Calculated properties

According to DFT (r2SCAN), a (001)-oriented beta-LiSn surface (d_slab = 10.7 Å) (remark: doubtful) has a density of electronic states g(E) within roughly 0.2 eV on either side of the Fermi level of 0.416 states/eV per atom.

According to optB88-vdW, a neutral In_i center in Ca2Pt3InAl4 (P-4m2, No. 115) (30-atom cell, μ_i = μ_i(pure element)) (remark: doubtful: it includes the strain energy of another functional's geometry) has an E_form of 1.82 eV.

At the DFT (PBEsol) level, a neutral V_Zr center (3-fold site) in Zr4GaN3 (P6_3/mmc, No. 194) (48 atoms per supercell) shows a density of electronic states g(E) within roughly 0.4 eV on either side of the Fermi level of 0.316 states/eV per atom.

According to TASK, a Si_N center (site 3 of 4) in Sr2NbN3 (C2/c, No. 15) (1-in-12 replacement) has a total spin moment m_s of the cell of 1.004 μB and a highest spin magnetic moment among all atomic sites of 0.243 μB.